DFT results

Within DFT-r2SCAN, the Ga_Si defect near the interface of SiO₂ with the polar faces of Al₀.₂₅Ga₀.₇₅N (interface 2, Al₀.₂₅Ga₀.₇₅N (0001̄) (N face)/amorphous SiO₂, d = 5.8 Å into the SiO₂, site bonded to 4 O atoms) (remark: one site in one model; includes a wider rearrangement of the stack; involves a charge at which the stack's own anions bond to each other; not converged with the cell's size; the same calculation in HSE06 missed its lab check) is found to have a transition level above valence band of Al0.25Ga0.75N (+2/+1) of 0.07 eV.